Computed values

gas-phase reaction Co(iPr-amd)2 → Co(iPr-amd) + iPr-amd, iPr-amd: N,N'-diisopropylacetamidinate by a collision-limit estimate on ωB97M-V//PBE0-D3(BJ) with Lindemann falloff (remark: not checked against measurements) -> log10 of the upper-bound rate coefficient in s⁻¹ (300 °C, 100 Pa N2 buffer gas) -17.1
gas-phase reaction Al(CH3CH(CH2)CH3)2F → Al(CH3CH(CH2)CH3)(CH3CHCH2)F + CH3 by a collision-limit estimate on ωB97M(2)//PBE0-D3(BJ) with Lindemann falloff (remark: not checked against measurements) -> log10 of the upper-bound rate coefficient in s⁻¹ (300 °C, 100 Pa N2 buffer gas) -11.5
the gas-phase reaction Al(CH3CH(CH2)CH3)2(EtCp) → Al(cyclo[C(CH2)CHCHCHCH])(CH3CH(CH2)CH3)2 + CH3 by a collision-limit estimate on PBE0-D3(BJ) with Lindemann falloff (remark: not checked against measurements) -> log10 of the upper-bound rate coefficient in s⁻¹ (300 °C, 100 Pa N2 buffer gas) -8.9
gas-phase reaction SiH3N(C(CH3)(NCH(CH3)2))(CH(CH3)2) → HiPr-amd + SiH2, HiPr-amd: N,N'-diisopropylacetamidine by transition-state theory on ωB97M(2)//PBE0-D3(BJ) with Lindemann falloff (remark: the same calculation in ωB97M-V missed its lab check on main-group rates; the saddle lies below the separated products) -> log10 of the upper-bound rate coefficient in s⁻¹ (300 °C, 100 Pa N2 buffer gas) -5.5
gas-phase reaction Mo(acac)3 → Mo(acac)2 + acac, acac: acetylacetonate by a collision-limit estimate on ωB97M-V//PBE0-D3(BJ) with Lindemann falloff (remark: not checked against measurements) -> log10 of the upper-bound rate coefficient in s⁻¹ (300 °C, 100 Pa N2 buffer gas) -14.8
the gas-phase reaction AlH2(CH3O) → AlH2 + CH3O by a collision-limit estimate on ωB97M(2)//PBE0-D3(BJ) with Lindemann falloff (remark: not checked against measurements) -> log10 of the upper-bound rate coefficient in s⁻¹ (300 °C, 100 Pa N2 buffer gas) -26.3
gas-phase reaction CH3CHNC(CH3)NC(CH2)CH3 → CH3CHNCNC(CH2)CH3 + CH3 by a collision-limit estimate on PBE0-D3(BJ) with Lindemann falloff (remark: not checked against measurements) -> log10 of the upper-bound rate coefficient in s⁻¹ (300 °C, 100 Pa N2 buffer gas) -9.5
gas-phase reaction CH2CHNH2 → CH2CHNH + H by a collision-limit estimate on ωB97M-V//PBE0-D3(BJ) with Lindemann falloff (remark: not checked against measurements) -> log10 of the upper-bound rate coefficient in s⁻¹ (300 °C, 100 Pa N2 buffer gas) -17.5
gas-phase reaction CHCCHCO → CHCCH + CO by a collision-limit estimate on r2SCAN-D4//PBE0-D3(BJ) with Lindemann falloff (remark: not checked against measurements; the products need a change of spin) -> log10 of the upper-bound rate coefficient in s⁻¹ (300 °C, 100 Pa N2 buffer gas) -4.5
gas-phase reaction PtF3 → PtF2 + F by a collision-limit estimate on r2SCAN-D4//PBE0-D3(BJ) with Lindemann falloff (remark: not checked against measurements; spin-orbit coupling is treated only roughly) -> log10 of the upper-bound rate coefficient in s⁻¹ (300 °C, 100 Pa N2 buffer gas) -9.0
gas-phase reaction CH3C(CH2)CH3 → CH3CCH2 + CH3 by a collision-limit estimate on PBE0-D3(BJ) with Lindemann falloff (remark: not checked against measurements) -> log10 of the upper-bound rate coefficient in s⁻¹ (300 °C, 100 Pa N2 buffer gas) -17.5
gas-phase reaction Ir(CH2CHCHCH2)Cp → Ir(CH2CHCHCH)Cp + H by a collision-limit estimate on ωB97M-V//PBE0-D3(BJ) with Lindemann falloff (remark: not checked against measurements) -> log10 of the upper-bound rate coefficient in s⁻¹ (300 °C, 100 Pa N2 buffer gas) -20.5
gas-phase reaction BHCl2 → BHCl + Cl by a collision-limit estimate on PBE0-D3(BJ) with Lindemann falloff (remark: not checked against measurements) -> log10 of the upper-bound rate coefficient in s⁻¹ (300 °C, 100 Pa N2 buffer gas) -33.0
gas-phase reaction CH3CH(CH3)NCHCHO → CH3C(CH3)NCHCHO + H by a collision-limit estimate on ωB97M-V//PBE0-D3(BJ) with Lindemann falloff (remark: not checked against measurements) -> log10 of the upper-bound rate coefficient in s⁻¹ (300 °C, 100 Pa N2 buffer gas) -12.0
gas-phase reaction iPr-dad → CH3CH(CH3)NCHCHNCHCH3 + CH3, iPr-dad: 1,4-diisopropyl-1,4-diazabutadiene by a collision-limit estimate on r2SCAN-D4//PBE0-D3(BJ) with Lindemann falloff (remark: not checked against measurements) -> log10 of the upper-bound rate coefficient in s⁻¹ (300 °C, 100 Pa N2 buffer gas) -2.8
gas-phase reaction Al(CH3CH(CH2)CH3)2(CH2CHCH2) → Al(CH3CH(CH2)CH3)2 + CH2CHCH2 by a collision-limit estimate on ωB97M(2)//PBE0-D3(BJ) with Lindemann falloff (remark: not checked against measurements) -> log10 of the upper-bound rate coefficient in s⁻¹ (300 °C, 100 Pa N2 buffer gas) -7.0